DFT results

According to PET-OMat-S+D3(BJ) (machine-learned potential), half-Heusler TiCoAs (F-43m) has a longitudinal speed of sound in a polycrystal of 6.449 km/s, a transverse speed of sound in a polycrystal of 3.577 km/s and an elastic Debye temperature of 490.2 K.
At the DFT (PBEsol) level, ordered KBr0.5Cl0.5 (P4/mmm) shows an electron effective mass of 0.40 electron masses.